Simulation summary

According to B3LYP-D4/C-PCM, the aqueous cleavage of the Si-Sb bond of SiH2(OH)-SbH2 (a cluster model of antimony-doped silicon) by HF2⁻ (3 further explicit waters, etchant at 1 mol/L, associative path) (remark: this method missed its lab check; the vibrations don't confirm a saddle) has an increase in Gibbs energy at 25 °C across the pair of points setting the barrier in ωB97M-V of 53.5 kJ/mol.
At the PBE0-D3(BJ)//ωB97X-D3(BJ) level, the gas-phase dissociative ionization e⁻ + SiF4(thf) → SiF4⁺ + THF + 2 e⁻ (thf: tetrahydrofuran) (remark: not checked against measurements) shows a 0 K thermochemical limit for the reaction of 15.16 eV.
According to DFT (PBEsol), Mo (bcc) sigma-5 (210)[001] symmetric tilt boundary containing Zn (one solute atom per 0.89 nm²) (remark: the same calculation in r2SCAN missed its lab check) has an impurity segregation energy from substitutional solution in bulk molybdenum, energetically most favourable site (negative if bound) of -0.56 eV.
According to B2GP-PLYP-D3(BJ)//ωB97X-D3(BJ), gaseous InBr3(NCMe) (name: (acetonitrile)tribromoindium) (remark: not checked against measurements; an electronic state is unsure) has an electron affinity (vertical) of 0.12 eV.
At the HSE06 on r²SCAN+rVV10 geometries level, TiO2 in the rutile structure ((101) film clamped to the lattice of RhO2, space group P21/c) (remark: not checked against measurements) shows a calculated electronic band gap of 3.4 eV.
According to HSE06 hybrid DFT, hydrogen interstitial close to the amorphous ZrO2/amorphous Al2O3 interface (1.7 Å into the amorphous Al2O3 from interface 1, bonded to 1 O at charge +1, bonded to 1 Al at charge -1, Fermi level at the VBM of amorphous ZrO2, against H2 molecules) (remark: one site in one model; the H stays a proton, with its electrons on the stack's own atoms; not checked against measurements) has an E^f (q = 0) of 1.36 eV.
According to PBE0-D3(BJ), the gas-phase reaction cyclo[CH(CH2CH3)CH2CH2CH2CH2CH2] → cyclo[CH(CH2CH3)CH2CH2CH2CHCH] + H2 (remark: not checked against measurements) has a reaction enthalpy at 298 K of 133.4 kJ/mol and a ΔS_rxn (298 K, 1 bar) of 126 J/(mol K).
According to ωB97M-V/C-PCM//B3LYP-D4, breaking of the Si–O bond in the SiO2 model compound Si(OH)2F-OSiH3 by HF combined with H3PO4 under aqueous conditions (3 further explicit waters, etchant at 1 mol/L, its parts already together, associative path) (remark: this method missed its lab check; in ωB97M-V/SMD it lies below a neighboring minimum, so is no barrier from that side) has a TS3 free energy vs. free reactants (Si-O bond rupture, 25 °C) of 31.1 kJ/mol.
According to CCSD(T)//ωB97X-D3(BJ), the gas-phase ion-pair formation e⁻ + TiCpMe → TiCp⁺ + CH3⁻ + e⁻ (remark: not checked against measurements) has a 0 K thermochemical limit for the reaction of 8.58 eV.
At the HSE06 hybrid DFT level, a tin substitutional on zirconium in monoclinic zirconium oxide (charge +1, spin 1/2, about C1 symmetry, nucleus: Zr with 7 O at 2.04 to 2.25 Å, 2.22 Å from the atom with the most spin) (remark: the isotropic part lacks core polarization) shows a ⁹¹Zr anisotropic hyperfine coupling constant b (A∥ = a + 2b) of 0.49 MHz.
At the DD-RSH-CAM level, Pb on La's site in hexagonal La2O3 [P-3m1] (remark: this method missed its lab check) shows a most positive stable charge of 1 e and a lowest stable charge state of -1 e.
According to DFT (PBEsol), an isolated Ta adatom on single-layer MoS2 (unreacted with the surface) (remark: the same calculation in r2SCAN+rVV10 missed its lab check; rests on an intact structure that is metastable against reacting with the surface) has an E_bind vs. free atom (> 0 if bound) of 3.67 eV.
According to LAK on r²SCAN geometries, an O atom (bonded to 1 Ga and 2 Zn at 1.87 to 1.94 Å) in amorphous In-Ga-Zn oxide (In:Ga:Zn = 1:2:1) (defect-free, quenched sample 4) (remark: such values missed their lab check; a learned potential made the glass) has a ¹⁷O C_Q of 3.13 MHz.
According to ωB97M-V//ωB97X-D3(BJ), the gas-phase ion-pair formation e⁻ + TeO3 → TeO2⁺ + O⁻ + e⁻ (remark: not checked against measurements; unsure, as CCSD(T) disagrees) has a 0 K thermochemical limit for the reaction of 10.93 eV.
At the PBEsol ΔSCF on r²SCAN+rVV10 geometries level, a surface W atom (bonded to 10 W, and to F of the adsorbate; level with the adsorbate-free surface's top heavy atom; one of 4 alike) beside reacted NF3 (split into N (on W) and 3 × F (on W)) on clean W(110) (coverage 0.88 per nm²) (remark: its lab check passed, but had no case like this; other products may be lower) shows a W 4f7/2 core-level binding energy (CLBE, Fermi-level reference, aligned to one measured peak) of 31.39 eV and a W 4f7/2 binding energy shift relative to the substrate peak of 0.00 eV.
According to r²SCAN+rVV10, Ti_4 cluster on the bare buckled-dimer Si(100) surface in its p(2×2) cell (unreacted with the surface) (remark: this method missed its lab check; may include a change of the surface itself; an atom lies within the surface; a much lower form may have been missed; the flat form isn't level) has an energy of the heaped or upright form less the flat-lying form of 1.26 eV.
At the LAK on r²SCAN geometries level, a Zn atom (bonded to 4 O; 3.15 Å from the defect) at an O vacancy holding two H (charge +2; as one H on metal and a hydroxyl; the missing O was bonded to 2 In and 2 Zn; nearest metals In at 1.9 Å, In at 2.1 Å, Zn at 2.4 Å, Zn at 3.1 Å and Ga at 3.6 Å) in amorphous InGaZnO4 of low density (5.53 g/cm³) (remark: such values missed their lab check; a learned potential made the glass; the sign means little, as η is near 1) shows an electric quadrupole interaction constant C_Q(⁶⁷Zn) of 21.6 MHz.
According to r²SCAN+rVV10, lanthanum-doped wurtzite Ga0.75Sc0.25N (16.7% of cation sites) (stress-free, one quasi-random Ga28Sc12La8N48 cell, single domain) (remark: not checked against measurements) has a 33 component of the piezoelectric stress tensor e of 1.69 C/m2, a 31 component of the piezoelectric stress tensor e of -0.59 C/m2, a 15 component of the piezoelectric stress tensor e of -0.48 C/m2 and a clamped-film piezoelectric coefficient e31,f of -1.49 C/m2.
At the RPBE ΔSCF on r²SCAN+rVV10 geometries level, an N atom (bonded to H, C and N, and to Rh of the surface) of intact adsorbed benzotriazole on clean Rh(111) (coverage 1.01 per nm²) (remark: its lab check passed, but had no case like this) shows a N 1s core-level binding energy (CLBE, Fermi-level reference, aligned to one measured peak) of 400.26 eV.
At the HSE06 ΔSCF on r²SCAN geometries level, an O atom (neighbours Ga at 1.82 Å (which has 4 O), Ga at 1.83 Å (4 O), In at 2.20 Å (6 O)) in amorphous In-Ga-Zn-O (In:Ga:Zn = 4:2:3) (defect-free, quenched sample 3) (remark: not checked against measurements; a learned potential made the glass) shows an O 1s chemical shift in binding energy, referenced to the average of all O sites in the defect-free film of -0.20 eV.
According to r2SCAN meta-GGA, interstitial W in Ta2AlC [P63/mmc] has a W magnetic moment of 0.0 μB, an Ω_rel of 15.5 Å3, a shortest tungsten-aluminum distance of 2.39 angstrom and a shortest tungsten-tantalum distance of 2.67 angstrom.
At the RPBE//r²SCAN+rVV10 level, the removal of one surface atom as AlF3(g) on F-modified alpha-Al2O3(0001) carrying 15.3 bridging F per nm², after each of 1.5 O per nm² was replaced by 2 F (1.37 nm² cell) (remark: not checked against measurements; a rebuilt layer, which a real surface needn't reach; an upper bound) shows a lowest-energy removal cost among the sites examined, any ligands taken off the surface of 1.90 eV.
At the rev-vdW-DF2 level, an ordered monolayer of the alcohol C18H38O (R-OH → RO* + H*, R = octadecyl, H* on a surface anion) on TiO2 (anatase, (101) surface, no adsorbates) (3.45 molecules per nm², 2 per cell) (remark: this kind of calculation missed its lab check; such changes were mostly too negative; protons moved, so the layer isn't quite the equation's product) shows a Φ_coated − Φ_uncoated (step in E_vac at zero band bending) of -1.72 eV.
According to r²SCAN-D4/SMD//B3LYP-D4, the aqueous oxidation of the Si-H bond of Si(OSiH3)3-H (a cluster model of silicon's native oxide) by H2O2 with HF (3 further explicit waters, etchant at 1 mol/L, its parts already together, multistep oxidation) (remark: this method missed its lab check) has an overall free-energy barrier ΔG‡ (25 °C, largest climb from the reactants or any earlier minimum) of 71.2 kJ/mol and a log10 of the Eyring rate constant per bond (s⁻¹) at 25 °C and 1 M preassociated etchant of 0.3.